Simulation summary

When a surface O atom (bonded to H and 2 Hf; 0.4 Å below the adsorbate-free surface's top heavy atom) beside reacted MeOH (split into CH3O (on Hf) and H (on O)) on bare a-HfO$_{2}$ (surface coverage 0.84 nm⁻²) is calculated with r2SCAN+rVV10 (remark: one small patch, and a learned potential made the glass; other products may be lower), the bond length O-H is 0.96 Å, the shortest bond length O-Hf is 2.19 Å and the longest bond length O-Hf is 2.20 Å. We ran r2SCAN+rVV10 on a surface O atom (bonded to H and 3 Zn; 1.7 Å below the adsorbate-free surface's top heavy atom) beside reacted HF (split into F (on Zn) and H (on O)) on fluorinated w-ZnO(10-10), 11.9 F nm⁻² (surface coverage 0.75 nm⁻²) (remark: the surface is metastable, as it has a lower form; other products may be lower) and found that its bond length O-H is 0.97 Å, its shortest bond length O-Zn is 2.00 Å and its longest bond length O-Zn is 2.16 Å.